We ran HSE06@PBE on PtSnS4 (#10) and found that its calculated smallest direct gap is 1.697 eV.
We ran PBE+U on V2CrNaO7 (#13) and found that its average volume per atom is 12.9 Å³ per atom.